Calculated properties

Q: What does r2SCAN give for the bound He–vacancy pair, with the vacancy on the Al site, in Mo₃Al [Pm-3n] (remark: not checked against measurements)?
A: The log₁₀ c_v for 50% He trapping at 100 °C (c_v in vacancies per host atom) is -37.0, the log₁₀ c_v for 50% He trapping at 400 °C (c_v in vacancies per host atom) is -20.6 and the log₁₀ c_v for 50% He trapping at 800 °C (c_v in vacancies per host atom) is -13.0.